DFT results

## monoclinic PbSi3Ge4 (Pm, No. 6)
PET-OMat-S (machine-learned potential) results
formation energy: 0.1 eV per atom

## D019 Fe3Ga (P63/mmc), +1.6% uniaxial strain along [0001]
HISS results
remark: doubtful
energy relative to the unstrained cell: 2.849 meV/atom
uniaxial stress, positive in tension: 4.047 GPa

## trigonal Pb3S2Se (P-3m1, No. 164)
r²SCAN results
formation energy: -0.7 eV per atom

## SnP3 (Pmm2), on the lattice of SnAs3
vdW-DF3-opt2 results
computed band gap: 0.0 eV

## monoclinic Ca2Mg2AgAu3Zn2 (C2, No. 5)
BEEF-vdW results
formation energy: -0.5 eV per atom

## orthorhombic HfPbGe2O8 (Pmmm, No. 47)
GGA-PBEsol results
volume: 11 Å³ per atom

## AlBNP (Pmc21), +3% biaxial strain in the (100) plane, other dimensions held
SCAN+rVV10 results
energy relative to the unstrained cell: 24.49 meV/atom
mean in-plane stress, positive in tension: 11.31 GPa

## MnFeB2 (Amm2), +4.5% biaxial strain in the (001) plane, other dimensions held
LDA results
computed band gap: 0.0 eV